First-principles data

Crystal & Case & Functional & Remark & Molecular adsorption energy (negative if bound) [eV] \\
\hline
clean Mo(110) & tricarbonyl(cycloheptatriene)molybdenum adsorbed on a full inhibitor layer of acetic acid (bound by AcOH → C2H3O* + O* + ½ H2; 3.9 per nm²), less one molecule per cell,, 1.54 nm² cell & optB88-vdW//r2SCAN+rVV10 & not checked against measurements & -1.48 \\
clean W(110) & MoO2Br2 adsorbed on a full inhibitor layer of aniline (bound by aniline → C6H6N* + ½ H2; 2.7 per nm²), 1.48 nm² cell & rev-vdW-DF2//r2SCAN+rVV10 & not checked against measurements & -1.49 \\